Calculated properties

1. Cu₂GeSn₃O₆ (Cm, #8): GGA-PBEsol (remark: doubtful: it relaxed to a cell whose proportions differ from the given one's by over 8%) V/N 15.8 Å³ per atom
2. As2S2Se (R-3m), on the lattice of Sc2S2Se: r²SCAN+D3(BJ) bulk modulus B 30 GPa
3. Ni5GaP (P4/mmm), +2% biaxial strain in the (100) plane, other dimensions held: v2-sregTM electronic DOS in a window of about ±0.2 eV centered on the Fermi energy 0.198 states/eV per atom
4. ZrW₂MoSi₄ (C2/m, #12): WC electronic DOS in a window of about ±0.2 eV centered on the Fermi energy 0.530 states/eV per atom
5. ZrHfO₄ (Pmmm, #47): SevenNet-0 (machine-learned potential) ΔE_f -3.45 eV/atom
6. MgSbTe2Br (C2/m), on the lattice of MgSbTe2I: HSE06 hybrid DFT computed VBM–CBM gap 1.71 eV
7. Fe₉Pt (P6̄m2, #187), on the lattice of Ru9Pt: DFT-LDA total magnetic moment per atom 2.41 μ_B/atom
8. CaZrO3 (R-3c): HSE06 hybrid DFT lattice constant a 5.699 Å, cell parameter along the c axis 14.01 Å, mass density 4.535 g cm⁻³, average nearest-neighbor distance 2.132 Å [measured: CaZrO3 (perovskite type, Pnma): density 4.621 g/cm³ (X-ray cell volume)]
9. AlB₂P₃ (P6₃mc, #186): r²SCAN+D4 V/N 14.2 Å³ per atom
10. Sr₂Ca₄SeTe₅ (C2/m, #12), -2% uniaxial strain along [010]: HSE12s computed minimum direct band gap 3.022 eV
11. BaAlO3 (Pm-3m): GGA-PBEsol ΔE_f -2.59 eV/atom
12. Ti₆PdIn (Pm3̄, #200), at 1.5 GPa: TM electronic DOS in a window of about ±0.2 eV centered on the Fermi energy 1.282 states/eV per atom
13. Al₆As₅Sb (P3m1, #156): GGA-PBEsol ΔE_f -0.36 eV/atom
14. Gd₃Se₂F₄ (I4/mmm, #139): SevenNet-0 (machine-learned potential) lowest optical phonon frequency at Γ (imaginary shown as negative) 44.12 cm-1
15. Zr₂Ti₄TaMoGe₄ (I4mm, #107): HSE06 hybrid DFT electronic DOS in a window of about ±0.4 eV centered on the Fermi energy 0.553 states/eV per atom
16. CsNa₂CdF₅ (Immm, #71): PET-MAD-S 1.6 (machine-learned potential) (remark: without LO-TO splitting) top zone-centre optical mode 460 cm-1